- SrAgZnSn2 (I-4m2): r2SCAN meta-GGA Sr 4d PDOS at EF (states/eV/Sr atom) 0.22, Ag 4d PDOS at EF (states/eV/Ag atom) 0.052, Zn 3d PDOS at EF (states/eV/Zn atom) 0.007, Sn 5s PDOS at EF (states/eV/Sn atom) 0.025, Sn 5p PDOS at EF (states/eV/Sn atom) 0.32